crystal & space group & system & functional & remark & result \\
\hline
SrPrEuNbO6 & P-1 & - & hybrid DFT (HSE06) & 4f levels left out & calculated VBM–CBM gap 1.6 eV \\
PdNiP & P-62m & (20-21) surface plane, spin-paired calculation & DFT (r2SCAN) & - & surface energy σ 1.0 J/m^2 \\